| Compound | Symmetry | System | Theory | Remark | Result |
|---|---|---|---|---|---|
| monoclinic hafnium(IV) oxide | P21/c | Sn-Cu pair (Sn_{Hf}–Cu_{i}), charge -1, atom: Cu with 3 O at 1.95 to 2.07 Å, 1 Sn at 2.42 Å and 3 Hf at 2.71 to 2.85 Å, part of the defect | DFT (r2SCAN) | - | Bader charge of Cu (ground state) 0.53 e |
| amorphous SiO2 with 4.1 OH groups/nm² | - | surface O atom (bonded to Si, and to Sn of the adsorbate; 0.3 Å below the adsorbate-free surface's top heavy atom; one of 2 alike) beside the adsorbed product of the step O-H* + O-SnBr3* → (O)2SnBr2* + HBr (earlier: SnBr4 binds at O-H and loses Br as HBr), coverage 0.69 × 10¹⁴ cm⁻² | r2SCAN on r2SCAN+rVV10 geometries | one small patch, and a learned potential made the glass; the surface is metastable, as it has a lower form; the product may have lower forms | Bader charge of O (ground state) -1.42 e; Bader charge of O (with the core hole, counting its charge) -0.82 e; range of the initial-state O 1s shifts over the like atoms (highest less lowest) 0.17 eV |
| reaction Ru(cymene)(chd)* + O* → Ru(cyclo[C(CH(CH3)2)CHCHC(CH2)CHCH])(chd)* + OH* on Ru(0001) | - | chd: 1,3-cyclohexadiene, cymene: p-cymene | harmonic transition-state theory on RPBE//rev-vdW-DF2 | an adsorbate's ring lies on the surface, and has nearly left its metal | log10 of the backward rate constant in s⁻¹ (300 °C, per site at unit coverages) -8.2 |
| shorted thin-film capacitor of wurtzite-structured Al0.67Sc0.33N(0001) with Ti-terminated TiN(111) as top and bottom electrodes | - | 8 cation planes thick, ordered alloy with zigzag chains of the rarer cation, rock-salt TiN strained to fit the film, abrupt single-domain model, with Hf in place of all the outermost cations at its top interface, polarized toward the top interface, planes counted from the interface that the polarization points away from | r2SCAN+rVV10 | not checked against measurements; the electrode is strained by up to 5.6% | out-of-plane polar cation-anion offset in cation plane 1 0.61 Å; out-of-plane polar cation-anion offset in cation plane 2 0.50 Å; out-of-plane polar cation-anion offset in cation plane 3 0.51 Å; out-of-plane polar cation-anion offset in cation plane 4 0.52 Å; out-of-plane polar cation-anion offset in cation plane 5 0.52 Å; out-of-plane polar cation-anion offset in cation plane 6 0.50 Å |
| Cl-adsorbed Au(100) (θ = 5.9 Cl/nm², initially adsorbate-free surface) | - | removal of one surface atom as Au(g), simulation cell with a 1.34 nm² cross-section parallel to the surface | r2SCAN+rVV10 | not checked against measurements; an upper bound | removal energy (at the easiest site found, with any ligands taken from the surface) 4.12 eV |
| MoSi2 (moly disilicide) | I4/mmm | cleavage fracture on a (001) plane decorated with P_Si substitutional defects, C11b structure, 2.44 P per nm² or 1 per 4 primitive cells of the plane, charge-neutral cell, cleaved between atomic planes 1.33 Å apart, Si-terminated on both sides | RPBE on rescaled r2SCAN geometries | not checked against measurements | change in the relaxed work of separation per P atom (its segregation energy from the crystal to the new surface, negative if it embrittles) -0.99 eV; relative change in the relaxed work of separation (from the pure crystal's) -8.7 %; relaxed work of separation (both faces together) 3.97 J/m² |
| Si(100)-(2×1), with one NH2 and one H on each dimer, and every NH2 on the same side of the row | - | band of the rock of NH2 bonded to Si (2 modes per cell) at the reacting site before the step N-H* + Hf(NEtMe)4 → N-Hf(NEtMe)3* + HNEtMe, 1.2 nm² cell | DFT-PBEsol | - | harmonic wavenumber (intensity-weighted mean) 835 cm-1 |
| Co | Fm-3m | free-standing 0.47 nm diameter [111] nanowire, 10 atoms per repeat | DFT-PBEsol | partly reconstructed from the ideal cut; a lower magnetic state may have been missed | largest atomic magnetic moment 1.90 μB; lowest atomic magnetic moment (negative if opposed to the largest) 1.82 μB; net sum of the atomic magnetic moments (per 10-atom cell) 18.66 μB |
| a-InGaZnO (In:Ga:Zn = 10:1:1) | - | In atom (bonded to 6 O; 3.88 Å from the defect) at an O vacancy holding two H (charge +2; as one H on metal and a hydroxyl; the missing O was bonded to 2 Ga and 1 Zn; nearest metals Ga at 1.8 Å, Zn at 1.9 Å, Ga at 2.8 Å, Ga at 3.2 Å and In at 3.5 Å) | HSE06 on r2SCAN geometries | such values missed their lab check, which had only other elements; a learned potential made the glass | quadrupole coupling C_Q of ¹¹⁵In -164 MHz |
| SiO2/Si0.5Ge0.5(001) strained to Si | - | interstitial H (charge +1; 1.8 Å into the Si0.5Ge0.5 from the interface; nearest its centre are H at 0.0 Å, Si at 1.7 Å and Si at 1.7 Å) in a stack | PBEsol on HSE06 geometries | atoms' shifts narrowly missed their lab check; one small model of the interface; the alloy is an ordered stand-in; includes a wider rearrangement of the stack | initial-state Si 2p binding-energy shift caused by the defect (one atom 1.7 Å from the defect's centre, the lower in value of 2 sorts there) 1.23 eV; initial-state Si 2p binding-energy shift caused by the defect (one atom 1.7 Å from the defect's centre, the higher in value of 2 sorts there) 1.29 eV; initial-state O 1s binding-energy shift caused by the defect (one atom 2.5 Å from the defect's centre, the lower in value of 2 sorts there) 0.74 eV; initial-state O 1s binding-energy shift caused by the defect (one atom 2.5 Å from the defect's centre, the higher in value of 2 sorts there) 0.85 eV; initial-state O 1s binding-energy shift caused by the defect (one atom 2.6 Å from the defect's centre) 0.65 eV; initial-state Si 2p binding-energy shift caused by the defect (one atom 3.2 Å from the defect's centre) 0.78 eV |
| alpha-Al2O3 | R-3c | interstitial Rh, charge +2, spin 1/2, about Ci symmetry, nucleus: O with 4 Al at 1.88 to 2.08 Å and 1 Rh at 2.16 Å, 2.16 Å from the atom with the most spin, mean of 2 alike | r2SCAN on HSE06 geometries | - | quadrupole coupling eQVzz/h of ¹⁷O 1.84 MHz; net spin on the atom (in its Voronoi cell) 0.125 electrons |
| Si–Si bond cleavage in the SiGe cluster model SiF3-Si(GeH3)3 by OH⁻ in aqueous solution | - | 3 extra explicit H2O, [etchant] = 1 M, associative pathway | ωB97M-V/SMD//B3LYP-D4 | this method missed its lab check | Gibbs energy of the fourth transition state relative to the separated reactants (H transfer, 25 °C) -39.8 kJ/mol; Gibbs energy of the product complex relative to the separated reactants (25 °C) -168.9 kJ/mol |
| CH3Cl* → CH3* + Cl* on the Al-terminated Ni2Al3(10-11) surface | - | - | rev-vdW-DF2 | not checked against measurements | reaction energy (each species adsorbed separately) -2.64 eV |
| gaseous PbCl3 | - | name: lead trichloride | binary-encounter-Bethe (BEB) theory on G0W0 levels//ωB97X-D3(BJ) | this method missed its lab check; too low, as an outer core shell is left out | peak total electron-impact ionization cross section 14.4 Å² |
| CdTe (cadmium(II) telluride) | F-43m | under uniaxial compression along [110], all other stress components relaxed | DFT (r2SCAN) | past the first instability in r2SCAN | strain energy (at 24% compressive strain) 392.4 meV/atom |
| the reaction BHOC(CF3)(CHC(CF3)(O))* → hfac* + BH* on Rh(100) | - | hfac: hexafluoroacetylacetonate | harmonic transition-state theory on r2SCAN+rVV10//rev-vdW-DF2 | the same calculation in rev-vdW-DF2 missed its lab check on barriers; further bonds break past the saddle | log10 of the forward rate constant in s⁻¹ (200 °C) 5.7; log10 of the forward rate constant in s⁻¹ (300 °C) 6.9; log10 of the forward rate constant in s⁻¹ (400 °C) 7.8; log10 of the backward rate constant in s⁻¹ (300 °C, per site at unit coverages) 3.0 |